First-principles data

Calculations on an yttrium-for-barium substitution in Ba2NbTiO6 [P4/mmm] (1 out of 6) with DFT (PBE) yield a length of lattice vector a of 4.073 Å, a lattice parameter c of 8.152 Å, a doped-site bond distance d_avg, averaged over the 12 nearest neighbours of 2.818 Å and an atomic volume change ΔΩ/Ω0 of -0.778 %. With DFT (PBE), we obtain for Fe3CoPt5Ni3 [P2/m] a length of lattice vector a of 5.321 Å, a b-axis length of 3.787 Å, a lattice parameter c of 8.282 Å and a lattice parameter β (conventional cell) of 105.9 deg. With DFT (PBEsol), we obtain for In2PSb [P-4m2] a length of lattice vector a of 4.377 Å and a lattice parameter c of 6.213 Å. With DFT (PBEsol), we obtain for Cd substituting for Zn (site 5 of 5) in ZnS [Cm] (1 in 15) a length of lattice vector a of 6.600 Å, a b-axis length of 3.811 Å, a lattice parameter c of 15.74 Å, a doped-site bond distance d_avg, averaged over the 4 nearest neighbours of 2.490 Å and an atomic volume change ΔΩ/Ω0 of 1.805 %. With DFT (PBEsol), we obtain for SiGe [P3m1] a length of lattice vector a of 3.914 Å and a lattice parameter c of 12.92 Å. With DFT (PBE), we obtain for Nb4AsP3 [Cm] a length of lattice vector a of 11.99 Å, a b-axis length of 3.363 Å and a lattice parameter c of 6.792 Å. With DFT (r2SCAN), we obtain for a tin-for-indium substitution in Y2Sc2InN5 [R3m] (1 out of 4) a length of lattice vector a of 3.326 Å, a lattice parameter c of 40.43 Å, a doped-site bond distance d_avg, averaged over the 6 nearest neighbours of 2.273 Å and an atomic volume change ΔΩ/Ω0 of -0.460 %. Calculations on a scandium-for-calcium substitution (6-fold site) in Ca2AsCl [P3m1] (biaxially strained by +1.5% in the ordered crystal's own (0001) plane, 1 out of 18) with DFT (PBEsol) yield a length of lattice vector a of 4.377 Å, a lattice parameter c of 7.110 Å, a doped-site bond distance d_avg, averaged over the 6 nearest neighbours of 2.807 Å and an atomic volume change ΔΩ/Ω0 of -0.647 %. With DFT (PBEsol), we obtain for Ga2AlP2Sb [P3m1] a length of lattice vector a of 4.010 Å and a lattice parameter c of 9.840 Å. Calculations on TaSTe [I-4m2] with DFT (PBEsol) yield a length of lattice vector a of 7.383 Å and a lattice parameter c of 10.44 Å. With DFT (PBEsol), we obtain for a palladium-for-rhodium substitution in delafossite CuRhO2 (dopant: Pd, 25%) a length of lattice vector a of 3.082 Å, a lattice parameter c of 17.04 Å, a doped-site bond distance d_avg, averaged over the 6 nearest neighbours of 2.093 Å and an atomic volume change ΔΩ/Ω0 of 1.300 %. Calculations on Al substituting for Ge (site 2 of 5) in Ge5Si3 [P3m1] (1 in 20) with DFT (r2SCAN) yield a length of lattice vector a of 3.933 Å, a lattice parameter c of 12.96 Å, a doped-site bond distance d_avg, averaged over the 4 nearest neighbours of 2.430 Å and an atomic volume change ΔΩ/Ω0 of 0.336 %.